{"compound": "intermetallic ReCoAu2Al3(0 1 0) surface", "space_group": "Cmcm", "system": "nonmagnetic calculation", "method": "r²SCAN", "γ_surf [J m-2]": 1.12}
{"compound": "HgZn4BeTe6 (mercury zinc beryllium telluride)", "space_group": "C222", "system": "(5 1 0)-oriented surface", "method": "r2SCAN+rVV10", "γ_surf [J m-2]": 0.47}
{"compound": "Pd3S", "space_group": "Cmcm", "system": "(101) surface", "method": "r²SCAN", "γ_surf [J m-2]": 1.14}
{"compound": "Cu2 Ge1 Se2 Te1(1 0 1) surface", "space_group": "Imm2", "method": "r²SCAN", "γ_surf [J m-2]": 0.35}